DFT results

HfZrO4 in No. 7, magnesium-fluorine pair (Mg_{Hf}–F_{O}), modeled as an ordered alloy
functional: PBE0
binding energy Eb (energy cost of separating the pair) for F_{O}[+1] + Mg_{Hf}[-2] -> (F_{O}–Mg_{Hf})[-1]: 0.86 eV

monoclinic ZrO2 in P21/c, C on O's site next to Mg on Zr's site
functional: PBE0
binding energy Eb (energy cost of separating the pair) for C_{O}[+2] + Mg_{Zr}[-2] -> (C_{O}–Mg_{Zr})[0]: 1.77 eV
binding energy Eb (energy cost of separating the pair) for C_{O}[0] + Mg_{Zr}[-2] -> (C_{O}–Mg_{Zr})[-2]: 0.39 eV
binding energy Eb (energy cost of separating the pair) for C_{O}[-2] + Mg_{Zr}[-2] -> (C_{O}–Mg_{Zr})[-4]: -1.27 eV

zinc-blende InP in F-43m, P on In's site next to Zn on In's site
functional: r2SCAN
binding energy Eb (energy cost of separating the pair) for P_{In}[+2] + Zn_{In}[-1] -> (P_{In}–Zn_{In})[+1]: 0.55 eV
binding energy Eb (energy cost of separating the pair) for P_{In}[+1] + Zn_{In}[-1] -> (P_{In}–Zn_{In})[0]: 0.33 eV
binding energy Eb (energy cost of separating the pair) for P_{In}[0] + Zn_{In}[-1] -> (P_{In}–Zn_{In})[-1]: 0.06 eV

zircon-type ZrSiO4, fluorine-aluminum pair (F_{O}–Al_{Si})
functional: HSE06
binding energy Eb (energy cost of separating the pair) for EF at the VBM: 0.44 eV
binding energy Eb (energy cost of separating the pair) for EF at midgap: 1.04 eV
binding energy Eb (energy cost of separating the pair) for neutral defects: 6.21 eV

rutile SnO2 in P42/mnm, Sb on Sn's site next to a vacancy of Sn
functional: HSE06
remark: the host may rearrange around Sb_Sn–v_Sn(0); Sb_Sn–v_Sn can rearrange into a lower defect; the host may rearrange around v_Sn(-1); v_Sn can rearrange into a lower defect
binding energy Eb (energy cost of separating the pair) for Sb_{Sn}[+1] + Va_{Sn}[-1] -> (Sb_{Sn}–Va_{Sn})[0]: 1.12 eV

h-BN, vacancy-beryllium pair (Va_{B}–Be_{B})
functional: r2SCAN
remark: Be_B–v_B can rearrange into a lower defect; v_B can rearrange into a lower defect
binding energy Eb (energy cost of separating the pair) for Be_{B}[-1] + Va_{B}[0] -> (Be_{B}–Va_{B})[-1]: 1.02 eV
binding energy Eb (energy cost of separating the pair) for Be_{B}[-1] + Va_{B}[-1] -> (Be_{B}–Va_{B})[-2]: -0.59 eV

monoclinic HfO2 in No. 14, indium-barium pair (In_{Hf}–Ba_{Hf})
functional: PBE0
remark: the host may rearrange around Ba_Hf–In_Hf(-1); the host may rearrange around Ba_Hf(0)
binding energy Eb (energy cost of separating the pair) for Ba_{Hf}[0] + In_{Hf}[-1] -> (Ba_{Hf}–In_{Hf})[-1]: 0.92 eV

4H-SiC in No. 186, silicon-oxygen pair (Si_{C}–O_{C})
functional: r2SCAN
binding energy Eb (energy cost of separating the pair) for O_{C}[+2] + Si_{C}[0] -> (O_{C}–Si_{C})[+2]: 0.11 eV
binding energy Eb (energy cost of separating the pair) for O_{C}[0] + Si_{C}[0] -> (O_{C}–Si_{C})[0]: 1.39 eV

wurtzite GaN in P63mc, O on N's site next to Sn on Ga's site
functional: HSE06
binding energy Eb (energy cost of separating the pair) for EF at the VBM: -0.73 eV
binding energy Eb (energy cost of separating the pair) for EF at midgap: -0.73 eV
binding energy Eb (energy cost of separating the pair) for EF at the CBM: 0.77 eV
binding energy Eb (energy cost of separating the pair) for neutral defects: 0.77 eV

α-CaF2, hydrogen-yttrium pair (H_{i}–Y_{Ca})
functional: r2SCAN
binding energy Eb (energy cost of separating the pair) for Y_{Ca}[+1] + H_{i}[-1] -> (Y_{Ca}–H_{i})[0]: 0.73 eV

wurtzite AlN in P63mc, C on N's site next to interstitial H
functional: r2SCAN
binding energy Eb (energy cost of separating the pair) for C_{N}[0] + H_{i}[+1] -> (C_{N}–H_{i})[+1]: 0.95 eV
binding energy Eb (energy cost of separating the pair) for C_{N}[-1] + H_{i}[+1] -> (C_{N}–H_{i})[0]: 2.10 eV
binding energy Eb (energy cost of separating the pair) for C_{N}[-1] + H_{i}[-1] -> (C_{N}–H_{i})[-2]: -0.46 eV

wurtzite ZnO in P63mc, Mg on Zn's site next to Mg on Zn's site
functional: PBE0
binding energy Eb (energy cost of separating the pair) for Mg_{Zn}[0] + Mg_{Zn}[0] -> (Mg_{Zn}–Mg_{Zn})[0]: -0.01 eV